Calculated properties

Crystal	Symmetry	Case	Method	Remark	Result
CoAuSn₆	R-3, rhombohedral	palladium-on-gold substitution, substitution level 1/4	SOGGA11	-	electronic density of states near the Fermi level (within about 0.4 eV) 0.560 states/eV per atom
Zr5ZnSn3	P63/mcm	In substituting for Zn, 1 in 4	HSE03	-	electronic density of states near the Fermi level (within about 0.4 eV) 0.611 states/eV per atom
delta-Al₃Ni₂	P-3m1, trigonal	platinum-on-aluminum substitution (6-fold site), substitution level 1/18	DFT (LDA)	doubtful: it includes the strain energy of another functional's geometry	ΔE_sub 1.26 eV
TiTa₂Mo	Immm, orthorhombic	-	hybrid DFT (HSE06)	-	calculated bandgap 0.00 eV
ScPdIn₅	P4/mmm, tetragonal	zirconium-on-scandium substitution, substitution level 1/4	r²SCAN-L	-	electronic density of states near the Fermi level (within about 0.4 eV) 0.413 states/eV per atom
BaAgI₃(001) slab	C2/m, monoclinic	15.2 Å slab	optB88-vdW	-	E_vac − E_CBM 2.86 eV
In₂AlP₃	Cm, monoclinic	-	hybrid DFT (HSE06)	-	volume per atom 23.8 Å^3/atom
BaMnFeP₂(100) slab	I-4m2, tetragonal	3.8 Å slab	MACE-MPA-0 (machine-learned potential)	-	specific surface energy 1.20 J/m2
RbCrCl₃	C2/c, monoclinic	neutral chlorine vacancy (site 3 of 3), 40-atom supercell	RS-DDH	not the ground state	calculated gap between the highest occupied and lowest unoccupied levels 1.659 eV; net spin magnetization integrated over the cell 33 μ_B; highest spin magnetic moment among all atomic sites 4.069 μ_B
Ti8SiC3	R-3m	Hf substituting for Ti (3-fold site), 1 in 16	r²SCAN+SOC	-	ΔE_sub -0.36 eV
BaSr4Ca4	I4/mmm	-	r²SCAN-L	-	electronic density of states near the Fermi level (within about 0.4 eV) 1.294 states/eV per atom
NiAgCu₂	P4/mmm, tetragonal	neutral nickel-on-copper antisite, 32-atom supercell	DFT-PBEsol	-	electronic density of states near the Fermi level (within about 0.4 eV) 0.805 states/eV per atom
1T-tantalum carbosulfide	P-3m1, trigonal	free-standing 2D crystal, 2-layer slab	DFT (LDA)	-	electronic density of states near the Fermi level (within about 0.2 eV) 0.285 states/eV per atom
Cs2Mn3Te4	Ibam	neutral Mn vacancy (site 2 of 2), 36-atom cell, from the pure elements	DFT-PBEsol	not the ground state; doubtful: it relaxed to a cell whose proportions differ from the given one's by over 8%	formation enthalpy 0.04 eV
MnFe₂PdNi₂	-	film, in (110) orientation,, thickness: approx. 7 Å, indexing: ordered cell, substitution: Pt for outermost Mn	DFT (r2SCAN)	-	electronic density of states near the Fermi level (within about 0.2 eV) 0.789 states/eV per atom; spin polarisation of the electronic states near the Fermi level -67.48 %; highest spin magnetic moment among all atomic sites 3.737 μ_B
MgCdZn2O4	I-4	neutral Zn-on-Cd antisite, 32-atom cell	PBE0	-	calculated largest energy gap near the Fermi level 3.244 eV; calculated gap between the highest occupied and lowest unoccupied levels 3.244 eV
MgFe₆Ge₄(10-11) slab	R-3m, rhombohedral	8.4 Å slab	DFT-PBEsol	-	calculated bandgap 0.00 eV
PrFeSi(100) slab	P4/nmm, tetragonal	4.0 Å slab	PBEsol+SOC	doubtful	specific surface energy 1.53 J/m2
LaScCu₄	Cmmm, orthorhombic	nickel-on-copper substitution, substitution level 1/16	optB88-vdW	-	electronic density of states near the Fermi level (within about 0.4 eV) 0.690 states/eV per atom
V₆Mo	-	film, in (100) orientation,, approx. thickness: 9 Å, orientation: {332} (parent cubic basis)	BEEF-vdW	-	calculated bandgap 0.00 eV
TiPtNiZn	I-4m2, tetragonal	neutral titanium-on-zinc antisite, 32-atom supercell, referenced to the pure elements	r²SCAN+SOC	-	formation enthalpy 0.46 eV
ullmannite-type IrSbSe(001) slab	P2₁3, cubic	6.2 Å slab	hybrid DFT (HSE06)	-	calculated bandgap 0.92 eV
Ag₄Al₅(100) slab	I4/mmm, tetragonal	17.1 Å slab	EAM (force field)	-	specific surface energy 1.12 J/m2
MoRh3Al2	P4/mmm	-	PET-OMat-S (machine-learned potential)	-	volume per atom 13.9 Å^3/atom